Computed values

A Ge atom occupying an In lattice site in La2Sc2In2O (space group I4/mmm) (1 in every 10 substituted) was studied in DFT (r2SCAN), where its a-axis length equals 4.525 Å, its lattice parameter c equals 16.80 Å, its average bond length at the dopant site (9 nearest neighbors) equals 3.152 Å and its ΔV/V (per-atom volumes) equals -1.308 %.